Computed values

Compound & Space group & Case & Theory & Remark & Result \\
\hline
dissociation step *Al(CH3)Cl → *AlCl + *CH3 on the (110) facet of W & - & - & harmonic transition-state theory on optB88-vdW//rev-vdW-DF2 & the same calculation in rev-vdW-DF2 missed its lab check on barriers; a bond is so stretched that an adsorbate may be little more than its pieces; the barrier may be far too high, as the path may not begin at the reactant's lowest pose & log10 of the forward rate constant in s⁻¹ at 200 °C 6.4; log10 of the forward rate constant in s⁻¹ at 300 °C 7.4; log10 of the forward rate constant in s⁻¹ at 400 °C 8.2 \\
peroxide-type STH defect (q = +2) in a-InGaZnO4 (low density, 4.75 g cm⁻³) & - & on atoms no more than a few Å from an O site at the VB top that originally had Zn–O bonds of 1.92 and 1.94 Å and one In–O bond of 2.12 Å & r2SCAN meta-GGA & a learned potential made the glass; not checked against measurements, and a related check on crystals missed; one site in one model; includes a lasting rearrangement of the glass; the holes would rather be in the valence band & charge-state transition level (2+/0) under the CBM 1.62 eV; charge-state transition level (2+/0) referenced to the VBM -0.17 eV \\
gas-phase dissociative electron attachment e⁻ + HfCl(NMe2)3 → Hf(NMe2)3 + Cl⁻ & - & - & r2SCAN-D4//ωB97X-D3(BJ) & not checked against measurements & thermochemical threshold at 0 K 2.07 eV \\
an adatom of Na on free-standing monolayer 2H-MoSe2 & - & - & r2SCAN+rVV10 & depends on the cell's size; a carrier spreads over the cell; not checked against measurements & ΔH_f(q = 0) vs bcc Na -0.14 eV \\
one Cu atom on free-standing monolayer 1H-MoS2 with two S vacancies, one in each face and as close as they can be, at 6% biaxial tension & - & - & r2SCAN+rVV10 & this method missed its lab check & binding energy at the most stable site, relative to the free atom (positive = bound) 3.93 eV; energy of the transition state for crossing the sheet, with the free atom as zero -3.97 eV; relative energy of the deepest site (zero: Cu atom in its bulk) 0.20 eV; relative energy of the pass-through transition state (zero: Cu atom in its bulk) 0.17 eV; most favorable site energy, adatom on the perfect sheet as reference -1.38 eV; energy at the through-sheet saddle point with respect to an adatom on the defect-free sheet -1.41 eV \\
Nb5Ga13 & Cmmm & r2SCAN structure, axes c < a < b & r2SCAN meta-GGA & - & specific Sharvin conductance, (111) plane 0.290 ×10¹⁵ S/m² \\
unsupported 5-cation-layer Hf0.5Zr0.5O2 (111) slab cleaved from the monoclinic P21/c phase & - & alternating planes of hafnium and zirconium, subjected to a biaxial strain of +1.5%, pristine surfaces & one-shot HSE06 on r2SCAN+rVV10 orbitals and geometries & not checked against measurements; the k-mesh can miss a band edge & mean electron affinity χ of the two faces, referenced to the bulk conduction band minimum 2.52 eV \\
the gas-phase reaction BEt3 + HF → BEt2F + C2H6 & - & - & CCSD(T)//PBE0-D3(BJ) & not checked against measurements; the barrier from the reactants' complex may be much higher & Δ‡H (one step, 298 K, from separated reactants) 80.6 kJ/mol \\
a 4-atom Ni cluster on bare β-Mo2N(001) & - & lowest form found, unreacted with the surface & r2SCAN+rVV10 & this method missed its lab check; rests on an intact structure that is metastable against reacting with the surface; the slab's magnetism may be an artefact & ΔE for detaching one adatom to infinite separation on the surface 0.34 eV \\
sinoite (disilicon dinitride oxide) & - & (Va_Si–O_N) defect complex, charge -1, atom: N with 1 N at 1.57 Å and 2 Si at 1.74 to 1.80 Å, 1.2 Å from the defect & PBEsol ΔSCF on r2SCAN geometries & such values missed their lab check & N 1s core-level shift relative to the perfect crystal 0.06 eV \\
NiAl(110) with 4.3 F per nm² on its terrace & - & etch step *AlF2 + *F → AlF3(g) (the Al is an adatom, and takes F from the terrace), 0.92 nm² cell & r2SCAN+rVV10 & the saddle may be that of another motion & transition-state Bader charge of the reacting Al atom 2.21 e; transition-state Bader charge of the reacting F atom -0.89 e \\
pyridine adsorbed on GaN(0001), with NH2 on three in four of the top Ga atoms and NH3 on the rest & - & coverage 0.95 per nm², intact & r2SCAN+rVV10 & not checked against measurements; the slab has an unscreened polarization field & adsorption energy, negative when adsorption is favourable -0.53 eV \\
clean molybdenum (110) surface & - & reaction NMe2* → MeN=CH2* + H* (ligand's decomposition on a metal; following HNMe2 → NMe2* + H), cell cross-section 1.12 nm² parallel to the surface & r2SCAN+rVV10 & - & transition-state Bader charge of the reacting N atom -1.18 e; transition-state Bader charge of the reacting C atom 0.11 e; transition-state Bader charge of the reacting H atom -0.18 e \\
aqueous species Fe(C2H3N3)(OH)(H2O)4²⁺ & - & octahedral, sextet, ligand bound by 1 ring N, protonated at ring N; ligand, in any protonation state: 1,2,3-triazole & B3LYP-D4/C-PCM with no outer waters & - & O–H distance for the bond involving the most positive hydrogen atom 0.972 Å; zero-point vibrational energy 453.5 kJ/mol; Fe coordination number 6 \\
In-Ga-O in the amorphous phase (In:Ga at. ratio 1:5) & - & O atom (bonded to 3 Ga; 3.27 Å from the defect) at an O vacancy (charge 0; the missing O was bonded to 3 Ga; nearest metals Ga at 1.5 Å, Ga at 1.6 Å, Ga at 2.3 Å, In at 3.1 Å and Ga at 3.4 Å) & LAK on r2SCAN geometries & such values missed their lab check; a learned potential made the glass & ¹⁷O quadrupolar coupling constant C_Q 4.37 MHz \\
gas-phase abstraction reaction of HfI4 with CH3 to give HfI3 and CH3I & - & - & ωB97X-D3(BJ) & - & transition-state entropy at 298 K and 1 bar (relative to the separated reactants, doublet path) -112.4 J/(mol K); zero-point contribution to the transition-state enthalpy (relative to the separated reactants, doublet path) 13.1 kJ/mol \\
nonpolar o-phase (Pbcn) ZrO2 (011) film with 5 layers of metal ions and vacuum on both sides & - & clean slab, indexed to a 5.0 × 5.6 × 5.2 Å bulk cell & r2SCAN+rVV10 & not checked against measurements; the Pbcn crystal isn't quite a minimum; it may have no barrier to the lower form; only metastable & surface stress component parallel to the 5.03 Å lattice vector (positive = tensile) 0.66 N/m; surface stress in the in-plane direction orthogonal to the 5.03 Å edge of the surface cell (positive values tensile) -0.72 N/m; absolute in-plane shear surface stress parallel to the 5.03 Å cell edge 0.01 N/m \\
aqueous species Ti(C6H7O7)(OH)(H2O)3²⁺ & - & octahedral, singlet, ligand bound by 1 alcohol O and 1 carboxyl O, protonated at carboxyl O ×3; ligand, in any protonation state: citrate & ωB97M-V/SMD//B3LYP-D4 with 12 explicit outer waters & - & net IAO charge on the outer-sphere waters 0.89 e \\
β-Si3N4(0001) (NH2: 6.0 nm⁻², NH: 6.0 nm⁻²) & - & band of the rock of CH3 bonded to Si (mixed with the bend of NH bonded to two Si; the 3rd highest in wavenumber of 3 such; 2 modes per cell) at the reacting site after the step N-H* + SiMe3Cl → N-SiMe3* + HCl, cell covering 1.5 square nanometres & r2SCAN+rVV10 & not checked against measurements; the product may have lower forms; less sure, as it couples to atoms that were held & I_IR per cell (E ⊥ surface) 0.5 km/mol \\
3C-SiC & F-43m & Cd on C's site, charge +4 & r2SCAN meta-GGA & - & off-centre shift of cadmium relative to the lattice site 0.01 Å \\
amorphous Si4O5N2 network & - & reaction Si-O + H2O → Si-OH + H-O of one molecule with one Si-O bond, one bond chosen as representative, 1.61 Å long, coordination 3 O + 1 N at the attacked Si and 2 Si at the leaving O, angle at that O 149° & PBE0-D3(BJ) on r2SCAN+rVV10 geometries & barely checked against measurements; a learned potential made the glass; probably about 0.2 eV too low, to judge by coupled cluster on molecules & ΔE‡ (relative to the separated gas molecule and glass) 1.92 eV; activation energy relative to the molecule's lowest-energy state next to the bond 1.99 eV \\
isolated neutral Sc–Bi diatomic system & - & lowest state found, impact parameter b = 0, vs. E_cm & scalar-relativistic LDA & not checked against measurements & minimum interatomic separation R_min in a collision at 300 eV 0.899 Å; minimum interatomic separation R_min in a collision at 1000 eV 0.650 Å; minimum interatomic separation R_min in a collision at 3000 eV 0.4605 Å \\
aqueous oxidation of the Si-H bond of Si(BH3⁻)(SiH3)(OH)-H (a cluster model of silicon with boron) by HO2⁻ & - & extra explicit H2O: 3, etchant: 1 mol/L, reaction type: multistep oxidation & LC-ωPBE-D3(BJ)/SMD//B3LYP-D4 & this method missed its lab check; the change with temperature is unreliable; continuum solvation is poor at so high a charge & log₁₀(k_TST/s⁻¹) per bond (80 °C, [etchant] = 1 M) -5.9 \\
gas-phase dissociative ionization e⁻ + HfCl2(OEt) → HfCl2 + OEt⁺ (rearranged) + 2 e⁻ & - & - & CCSD(T)//ωB97X-D3(BJ) & not checked against measurements; spin-contaminated & thermochemical threshold at 0 K 11.60 eV \\